DFT results

Within r2SCAN+rVV10, CrNbTe5 (space group P21/m) is found to have an exfoliation energy per unit area of 24.5 meV/Å^2, an exfoliation energy of 75 meV per atom, a work function of the layer of 4.48 eV, a monolayer thickness between outermost atomic centers of 8.40 Å and a center-to-center distance between adjacent layers in the bulk of 9.02 Å.

YInTeS (space group R3m) was studied in r2SCAN+rVV10, where its exfoliation energy per unit area equals 25.5 meV/Å^2, its exfoliation energy equals 97 meV per atom, its exfoliation energy E_exf with the layer frozen at its bulk geometry equals 30.8 meV/Å^2 and its exfoliation energy relative to a lower-energy bulk stacking equals 25.8 meV/Å^2.

CrTaS4 (space group P2/m) was studied in r2SCAN+rVV10, where its exfoliation energy per unit area equals 19.3 meV/Å^2, its exfoliation energy equals 65 meV per atom and its exfoliation energy relative to a lower-energy bulk stacking equals 21.1 meV/Å^2.

GdCBr (space group C2/m) was studied in r2SCAN+rVV10, where its exfoliation energy per unit area equals 14.5 meV/Å^2, its exfoliation energy equals 33 meV per atom, its Fermi-level DOS of the isolated layer equals 0.29 per eV per atom, its valence–conduction band overlap in the monolayer equals 0.38 eV and its work function of the layer equals 4.63 eV.

TaVTe3 (space group C2/m) was studied in r2SCAN+rVV10, where its exfoliation energy per unit area equals 22.0 meV/Å^2, its exfoliation energy equals 78 meV per atom, its work function of the layer equals 4.69 eV, its monolayer thickness between outermost atomic centers equals 5.01 Å and its center-to-center distance between adjacent layers in the bulk equals 7.31 Å.

Within r2SCAN+rVV10, InSnS3 (space group P-31m) is found to have an exfoliation energy per unit area of 14.1 meV/Å^2, an exfoliation energy of 52 meV per atom and an exfoliation energy relative to a lower-energy bulk stacking of 20.6 meV/Å^2.

CuVCl4 (space group P2/m) was studied in r2SCAN+U+rVV10, where its exfoliation energy per unit area equals 13.4 meV/Å^2, its exfoliation energy equals 49 meV per atom, its exfoliation energy relative to a lower-energy bulk stacking equals 13.9 meV/Å^2 and its Fermi-level DOS of the isolated layer equals 0.58 per eV per atom.

Within r2SCAN+rVV10, Ca3MgBr8 (space group R-3m) is found to have an exfoliation energy per unit area of 10.2 meV/Å^2, an exfoliation energy of 50 meV per atom, an IE (monolayer) of 7.91 eV, an E_vac − E_CBM (monolayer) of 2.77 eV and a monolayer thickness between outermost atomic centers of 3.20 Å.

CrPSe2S2 (space group C2/m) was studied in r2SCAN+rVV10, where its exfoliation energy per unit area equals 16.9 meV/Å^2, its exfoliation energy equals 57 meV per atom, its IE (monolayer) equals 5.64 eV and its E_vac − E_CBM (monolayer) equals 4.67 eV.

RaSb2F12 (space group C2) was studied in r2SCAN+rVV10, where its exfoliation energy per unit area equals 10.6 meV/Å^2, its exfoliation energy equals 17 meV per atom and its IE (monolayer) equals 11.27 eV.

Within r2SCAN+rVV10, ZnZrCl6 (space group P-31c) is found to have an exfoliation energy per unit area of 11.7 meV/Å^2, an exfoliation energy of 49 meV per atom, an IE (monolayer) of 8.31 eV and an E_vac − E_CBM (monolayer) of 4.59 eV.

Cu2C4N2H3SCl (space group P-1) was studied in r2SCAN+rVV10, where its exfoliation energy per unit area equals 19.9 meV/Å^2, its exfoliation energy equals 23 meV per atom, its IE (monolayer) equals 3.77 eV and its E_vac − E_CBM (monolayer) equals 2.38 eV.

Within r2SCAN+rVV10, Cu5SeS2 (space group I4/mmm) is found to have an exfoliation energy per unit area of 26.5 meV/Å^2, an exfoliation energy of 47 meV per atom, a Fermi-level DOS of the isolated layer of 0.45 per eV per atom, a work function of the layer of 5.94 eV and a monolayer thickness between outermost atomic centers of 6.50 Å.

AuSeO3 (space group P-1) was studied in r2SCAN+rVV10, where its exfoliation energy per unit area equals 20.5 meV/Å^2, its exfoliation energy equals 52 meV per atom and its IE (monolayer) equals 5.03 eV.

Within r2SCAN+rVV10, Ba2NiPt (space group R3m) is found to have an exfoliation energy per unit area of 37.5 meV/Å^2, an exfoliation energy of 153 meV per atom, a Fermi-level DOS of the isolated layer of 0.67 per eV per atom, a work function of the layer of 2.71 eV and a M_tot (monolayer) of 1.28 μB per formula unit.

Within r2SCAN+rVV10, TaS2 (space group Fmm2) is found to have an exfoliation energy per unit area of 20.7 meV/Å^2, an exfoliation energy of 66 meV per atom, an exfoliation energy relative to a lower-energy bulk stacking of 22.1 meV/Å^2, a Fermi-level DOS of the isolated layer of 0.57 per eV per atom and a work function of the layer of 5.93 eV.

Within r2SCAN+rVV10, CrNbSe5 (space group P21/m) is found to have an exfoliation energy per unit area of 27.4 meV/Å^2, an exfoliation energy of 72 meV per atom, a Fermi-level DOS of the isolated layer of 0.23 per eV per atom, a valence–conduction band overlap in the monolayer of 0.37 eV and a work function of the layer of 4.92 eV.

Within r2SCAN+rVV10, Ba2IrSi (space group R3m) is found to have an exfoliation energy per unit area of 41.1 meV/Å^2, an exfoliation energy of 158 meV per atom, a Fermi-level DOS of the isolated layer of 1.21 per eV per atom, a work function of the layer of 2.77 eV and a monolayer thickness between outermost atomic centers of 4.33 Å.

HfGeS4 (space group Cmc21) was studied in r2SCAN+rVV10, where its exfoliation energy per unit area equals 20.6 meV/Å^2, its exfoliation energy equals 62 meV per atom and its IE (monolayer) equals 5.64 eV.

Bi2Sn2S5 (space group P-3m1) was studied in r2SCAN+rVV10, where its exfoliation energy per unit area equals 17.7 meV/Å^2, its exfoliation energy equals 28 meV per atom and its IE (monolayer) equals 5.75 eV.

La6Co2Ni (space group P-31m) was studied in r2SCAN+rVV10, where its exfoliation energy per unit area equals 56.8 meV/Å^2, its exfoliation energy equals 264 meV per atom, its exfoliation energy relative to a lower-energy bulk stacking equals 62.2 meV/Å^2, its Fermi-level DOS of the isolated layer equals 0.91 per eV per atom and its work function of the layer equals 2.75 eV.

Within r2SCAN+rVV10, CeAg2I8 (space group C2/m) is found to have an exfoliation energy per unit area of 10.9 meV/Å^2, an exfoliation energy of 79 meV per atom and an IE (monolayer) of 6.41 eV.

GeAt2 (space group P-3m1) was studied in r2SCAN+rVV10, where its exfoliation energy per unit area equals 15.5 meV/Å^2, its exfoliation energy equals 84 meV per atom and its IE (monolayer) equals 5.57 eV.

Within r2SCAN+rVV10, BaSrNiZn (space group R3m) is found to have an exfoliation energy per unit area of 41.4 meV/Å^2, an exfoliation energy of 165 meV per atom, a Fermi-level DOS of the isolated layer of 0.86 per eV per atom, a ΔV_vac across the monolayer of 0.11 eV and a monolayer thickness between outermost atomic centers of 4.09 Å.

Bi3SeCl7 (space group P3m1) was studied in r2SCAN+rVV10, where its exfoliation energy per unit area equals 10.4 meV/Å^2, its exfoliation energy equals 53 meV per atom and its exfoliation energy relative to a lower-energy bulk stacking equals 11.1 meV/Å^2.

Within r2SCAN+rVV10, Co2MnTe3 (space group P21/m) is found to have an exfoliation energy per unit area of 21.5 meV/Å^2, an exfoliation energy of 74 meV per atom, a Fermi-level DOS of the isolated layer of 0.40 per eV per atom, a work function of the layer of 4.72 eV and a M_tot (monolayer) of 0.58 μB per formula unit.

FePd2O6 (space group P-31m) was studied in r2SCAN+rVV10, where its exfoliation energy per unit area equals 23.8 meV/Å^2, its exfoliation energy equals 62 meV per atom, its exfoliation energy relative to a lower-energy bulk stacking equals 24.8 meV/Å^2 and its IE (monolayer) equals 7.54 eV.

Pb3(BO3)2 (space group C2/m) was studied in r2SCAN+rVV10, where its exfoliation energy per unit area equals 28.9 meV/Å^2, its exfoliation energy equals 45 meV per atom and its IE (monolayer) equals 5.40 eV.

Within r2SCAN+rVV10, SnVSe4 (space group C2/m) is found to have an exfoliation energy per unit area of 18.9 meV/Å^2, an exfoliation energy of 75 meV per atom, an exfoliation energy relative to a lower-energy bulk stacking of 19.8 meV/Å^2, a Fermi-level DOS of the isolated layer of 0.25 per eV per atom and a valence–conduction band overlap in the monolayer of 0.60 eV.

MgTe (space group R-3m) was studied in r2SCAN+rVV10, where its exfoliation energy per unit area equals 6.9 meV/Å^2, its exfoliation energy equals 32 meV per atom and its exfoliation energy relative to a lower-energy bulk stacking equals 12.7 meV/Å^2.

Pt2IrSe6 (space group C2/m) was studied in r2SCAN+rVV10, where its exfoliation energy per unit area equals 29.3 meV/Å^2, its exfoliation energy equals 115 meV per atom, its exfoliation energy relative to a lower-energy bulk stacking equals 38.8 meV/Å^2, its Fermi-level DOS of the isolated layer equals 0.66 per eV per atom and its work function of the layer equals 5.76 eV.

Within r2SCAN+rVV10, Ni2CrSe6 (space group C2/m) is found to have an exfoliation energy per unit area of 23.5 meV/Å^2, an exfoliation energy of 83 meV per atom, an exfoliation energy relative to a lower-energy bulk stacking of 26.2 meV/Å^2, a Fermi-level DOS of the isolated layer of 0.19 per eV per atom and a work function of the layer of 5.60 eV.